Simulation summary

When Na3Mg2UTe6 (C2/m) is calculated with r²SCAN+rVV10, the rms displacement u_rms of U along [100] at T = 298 K is 0.097 angstrom, the rms displacement of U along the b axis at 298 K is 0.097 angstrom, the rms thermal displacement of U atoms parallel to c at 298 K is 0.110 angstrom, the rms displacement u_rms of Te along [100] at T = 298 K is 0.115 angstrom, the rms displacement of Te along the b axis at 298 K is 0.115 angstrom and the rms thermal displacement of Te atoms parallel to c at 298 K is 0.121 angstrom. When CrPSe4 (C2/m) is calculated with r²SCAN+rVV10, the rms displacement u_rms of Se along [100] at T = 298 K is 0.103 angstrom, the rms displacement of Se along the b axis at 298 K is 0.110 angstrom and the rms thermal displacement of Se atoms parallel to c at 298 K is 0.119 angstrom. We ran r²SCAN+U+rVV10 on WBrCl3 (P-1) and found that its rms displacement u_rms of W along [100] at T = 298 K is 0.126 angstrom, its rms displacement of W along the b axis at 298 K is 0.123 angstrom, its rms thermal displacement of W atoms parallel to c at 298 K is 0.124 angstrom, its rms displacement u_rms of Br along [100] at T = 298 K is 0.140 angstrom, its rms displacement of Br along the b axis at 298 K is 0.142 angstrom and its rms thermal displacement of Br atoms parallel to c at 298 K is 0.141 angstrom. When Ba2OI2 (Ibam) is calculated with r²SCAN+rVV10, the rms displacement u_rms of Ba along [100] at T = 298 K is 0.147 angstrom, the rms displacement of Ba along the b axis at 298 K is 0.133 angstrom, the rms thermal displacement of Ba atoms parallel to c at 298 K is 0.113 angstrom, the rms displacement u_rms of O along [100] at T = 298 K is 0.135 angstrom, the rms displacement of O along the b axis at 298 K is 0.135 angstrom and the rms thermal displacement of O atoms parallel to c at 298 K is 0.109 angstrom.